Computed values

r2SCAN gives intermetallic Sr3Zn2Ga4 (P-6m2, No. 187) a states at the Fermi level of 0.54 per eV per atom. r2SCAN predicts that BaLaAg2 (P4/mmm) has a states at the Fermi level of 1.06 per eV per atom. r2SCAN gives SrCuAl (P4/nmm) a states at the Fermi level of 0.61 per eV per atom. r2SCAN gives intermetallic Mg2NiCu5 (P4/mmm, No. 123) a states at the Fermi level of 0.37 per eV per atom. r2SCAN gives manganese zinc boride (MnZnB) (Cmcm, No. 63) a states at the Fermi level of 0.35 per eV per atom. r²SCAN+rVV10 predicts that BaSr2Ir (Cm) has a states at the Fermi level of 0.54 per eV per atom. r2SCAN gives Ca3Pt4Zn7 (C2/m) a states at the Fermi level of 0.39 per eV per atom. r2SCAN gives titanium vanadium sulfide (TiVS3) (P21/m, No. 11) a states at the Fermi level of 0.25 per eV per atom. r2SCAN gives iron trialuminide (Cmcm, No. 63) a states at the Fermi level of 0.23 per eV per atom. r2SCAN gives intermetallic Ti3Nb (Amm2, No. 38) a states at the Fermi level of 1.15 per eV per atom. r2SCAN gives intermetallic MnPd4Pt (Cmmm, No. 65) a states at the Fermi level of 0.64 per eV per atom. r2SCAN gives PtZnIn (F-43m) a states at the Fermi level of 0.38 per eV per atom. r2SCAN gives intermetallic Fe5Al (C2/m, No. 12) a states at the Fermi level of 0.49 per eV per atom. r²SCAN+rVV10 gives Y4SbPTe2 (P2/m, No. 10) a states at the Fermi level of 0.40 per eV per atom. r2SCAN predicts that intermetallic WRh5Ir4 (P1, No. 1) has a states at the Fermi level of 0.96 per eV per atom. r2SCAN gives intermetallic VRh3Pt12 (P4/mmm, No. 123) a states at the Fermi level of 1.36 per eV per atom. r2SCAN predicts that Mg3RhAu2In3 (P-62m) has a states at the Fermi level of 0.29 per eV per atom. r2SCAN gives U (Cmcm) a states at the Fermi level of 1.90 per eV per atom. r2SCAN gives scandium molybdenum carbide (Sc12MoC7) (R-3, No. 148) a states at the Fermi level of 0.54 per eV per atom. r2SCAN gives intermetallic Sc2Ir2Zn (C2/c, No. 15) a states at the Fermi level of 0.35 per eV per atom. r2SCAN gives YMg11Al (C2/m) a states at the Fermi level of 0.35 per eV per atom. r2SCAN gives intermetallic NiCu3 (I4/mmm, No. 139) a states at the Fermi level of 0.41 per eV per atom. r2SCAN predicts that Ba2CuN2 (I4/mmm) has a states at the Fermi level of 0.30 per eV per atom. r²SCAN+U predicts that lanthanum copper iridium oxide (La2CuIrO6) (P21/m, No. 11) has a states at the Fermi level of 0.15 per eV per atom.